Simulation summary

Mg2CuZnO4 (P4/mmm, no. 123) was studied in r2SCAN, where its density ρ equals 5.353 g/cm^3, its average distance from each atom to its closest neighbor equals 2.102 Å, its a-axis length equals 4.221 Å, its c-axis lattice parameter equals 4.205 Å and its ⟨d⟩ from the Cu site to its 6 NNs equals 2.108 Å.